Simulation summary

Formula & Case & Functional & Remark & Bond length d(O-Zr) [Å] & Surface–adsorbate O–B bond length [Å] & H···acceptor distance of the hydrogen bond accepted from O [Å] \\
\hline
hydroxylated monoclinic ZrO2(-111), with 4.5 bridging OH per nm² & surface O atom (bonded to Zr, and to B of the adsorbate; accepting an H bond from O; 0.3 Å above the adsorbate-free surface's top heavy atom) beside the adsorbed product of the step O-H* + BCl3 → O-BCl2* + HCl, coverage 0.75 per nm² & r2SCAN+rVV10 & the product may have lower forms & 2.07 & 1.36 & 2.27 \\